Calculated properties

- the gas-phase dissociative ionization e⁻ + TaMeCl2 → TaCl2 + CH3⁺ + 2 e⁻: PBE0-D3(BJ)//ωB97X-D3(BJ) (remark: not checked against measurements; a ground state's spin is unsure) thermodynamic threshold (T = 0 K) 13.00 eV
- the gas-phase dissociative ionization e⁻ + SiF(NH3) → SiF + NH3⁺ + 2 e⁻: CCSD(T)//ωB97X-D3(BJ) (remark: not checked against measurements) thermodynamic threshold (T = 0 K) 10.86 eV
- gas-phase dissociative ionization e⁻ + MeCHO → HCO + CH3⁺ + 2 e⁻, parent molecule: acetaldehyde: B2GP-PLYP-D3(BJ)//ωB97X-D3(BJ) (remark: this method's mean absolute error is over its lab check's limit) thermodynamic threshold (T = 0 K) 13.25 eV
- gas-phase dissociative electron attachment e⁻ + ReO(OMe) → Re(OMe)⁻ + O: CCSD(T)//ωB97X-D3(BJ) (remark: not checked against measurements; some of this molecule's thresholds have a large triples correction) thermodynamic threshold (T = 0 K) 6.00 eV
- electron-impact cracking of BCl2(OH2) gas to BCl2⁺ + H2O + 2e⁻: CCSD(T)//ωB97X-D3(BJ) (remark: not checked against measurements) thermodynamic threshold (T = 0 K) 7.64 eV
- dissociative (e,2e) reaction of gas-phase InH3 leading to neutral InH2 and the H⁺ ion: r²SCAN-D4//ωB97X-D3(BJ) (remark: not checked against measurements) thermodynamic threshold (T = 0 K) 16.53 eV
- gas-phase dissociative electron attachment e⁻ + BEt2Cl → BEtCl⁻ + C2H5: ωB97M-V//ωB97X-D3(BJ) (remark: not checked against measurements) thermodynamic threshold (T = 0 K) 3.64 eV
- the gas-phase dissociative electron attachment e⁻ + RhH(CO)4 → Rh(CO)4⁻ + H: B2GP-PLYP-D3(BJ)//ωB97X-D3(BJ) (remark: not checked against measurements) thermodynamic threshold (T = 0 K) -0.33 eV
- gas-phase dissociative ionization e⁻ + SnCl3(OEt) → SnCl2(OEt)⁺ + Cl + 2 e⁻: r²SCAN-D4//ωB97X-D3(BJ) (remark: not checked against measurements) thermodynamic threshold (T = 0 K) 11.76 eV
- the gas-phase ion-pair formation e⁻ + WOI2 → WOI⁺ + I⁻ + e⁻: B2GP-PLYP-D3(BJ)//ωB97X-D3(BJ) (remark: not checked against measurements) thermodynamic threshold (T = 0 K) 8.66 eV
- electron-attachment-induced fragmentation of vapor-phase RuBr2(CO)2 into RuBr(CO)2⁻ and neutral Br: r²SCAN-D4//ωB97X-D3(BJ) (remark: not checked against measurements) thermodynamic threshold (T = 0 K) -0.12 eV
- gas-phase dissociative electron attachment e⁻ + CoCl2(NHMe2) → CoCl2⁻ + HNMe2: B2GP-PLYP-D3(BJ)//ωB97X-D3(BJ) (remark: not checked against measurements; spin-contaminated) thermodynamic threshold (T = 0 K) -1.34 eV
- the gas-phase dissociative ionization e⁻ + HfEtCl → HfEt + Cl⁺ + 2 e⁻: B2GP-PLYP-D3(BJ)//ωB97X-D3(BJ) (remark: not checked against measurements; the spin-orbit correction may lower a closed shell slightly too much) thermodynamic threshold (T = 0 K) 18.19 eV
- gas-phase dissociative ionization e⁻ + InMe3(OH2) → InMe2(OH2)⁺ + CH3 + 2 e⁻: ωB97M-V//ωB97X-D3(BJ) (remark: not checked against measurements) thermodynamic threshold (T = 0 K) 7.96 eV
- gas-phase DEA reaction InF3 + e⁻ → InF2 + F⁻: ωB97M-V//ωB97X-D3(BJ) (remark: not checked against measurements) thermodynamic threshold (T = 0 K) 1.02 eV
- dissociative (e,2e) reaction of gas-phase NH2OH leading to neutral H2NO and the H⁺ ion, parent molecule: hydroxylamine: CCSD(T)//ωB97X-D3(BJ) thermodynamic threshold (T = 0 K) 16.87 eV
- gas-phase dissociative electron attachment e⁻ + MoOCl(NEt2) → MoOCl⁻ + NEt2: PBE0-D3(BJ)//ωB97X-D3(BJ) (remark: not checked against measurements; a ground state's spin is unsure) thermodynamic threshold (T = 0 K) 2.01 eV
- dissociative ionization of gaseous BCl3(NH3) by electron impact to give BCl3 + NH3⁺ + 2 e⁻: PBE0-D3(BJ)//ωB97X-D3(BJ) (remark: not checked against measurements) thermodynamic threshold (T = 0 K) 11.05 eV
- the gas-phase dissociative electron attachment e⁻ + AlCl2(NH2) → AlCl2 + NH2⁻: ωB97M-V//ωB97X-D3(BJ) (remark: not checked against measurements) thermodynamic threshold (T = 0 K) 3.97 eV
- gas-phase dissociative ionization e⁻ + ZnMe(StBu) → ZnMe + StBu⁺ (rearranged) + 2 e⁻: r²SCAN-D4//ωB97X-D3(BJ) (remark: not checked against measurements) thermodynamic threshold (T = 0 K) 9.65 eV
- gas-phase dissociative electron attachment e⁻ + GaCl3(OMe2) → GaCl2(OMe2)⁻ (as loosely held pieces) + Cl: PBE0-D3(BJ)//ωB97X-D3(BJ) (remark: not checked against measurements) thermodynamic threshold (T = 0 K) 1.79 eV
- dissociative electron capture by TiO(OH)2 in the gas phase giving TiO(OH) + OH⁻: CCSD(T)//ωB97X-D3(BJ) (remark: not checked against measurements; some of this molecule's thresholds have a large triples correction) thermodynamic threshold (T = 0 K) 3.75 eV
- gas-phase dissociative electron attachment e⁻ + Al(iBu)2 → Al(iBu) + iBu⁻: B2GP-PLYP-D3(BJ)//ωB97X-D3(BJ) (remark: not checked against measurements) thermodynamic threshold (T = 0 K) 1.79 eV
- dissociative attachment of a free electron to an isolated GeN molecule to form Ge⁻ and N, parent molecule: germanium mononitride: B2GP-PLYP-D3(BJ)//ωB97X-D3(BJ) (remark: not checked against measurements; spin-contaminated) thermodynamic threshold (T = 0 K) 2.15 eV